First-principles data

KZnSb (space group No. 194) by HSE06 hybrid DFT → calculated smallest direct gap 1.358 eV
AuAlSe2 (space group R-3m) by HSE06 hybrid DFT → calculated smallest direct gap 2.638 eV
ordered Al₀.₈Ga₀.₂As (space group No. 44) by HSE06 hybrid DFT → calculated smallest direct gap 2.168 eV
ordered Zn₀.₅Cd₀.₅P₂ (space group No. 7) by HISS → calculated smallest direct gap 2.768 eV